First-principles data

crystal  symmetry  system  method  remark  defect–dislocation binding energy for q = 0, positive for attraction [eV]
gallium arsenide  F-43m  B_Ga at the perfect screw dislocation, Burgers vector 1/2⟨110⟩, line along ⟨110⟩, core structure: glide set, reconstructed with a double period, one defect per 16.0 Å of line  r2SCAN  this method missed its lab check in Si  0.13
silicon carbide  F-43m  Ge_Si substitutional defect in the Si core of a pure-edge Lomer dislocation, Burgers vector 1/2⟨110⟩, line along ⟨110⟩, glide plane (001), core structure: 5/7 ring, one defect per 12.3 Å of line  dielectric-dependent r2SCAN hybrid on r2SCAN geometries  the same calculation in r2SCAN missed its lab check in Si; the crystal between the cell's cores is strongly sheared  0.44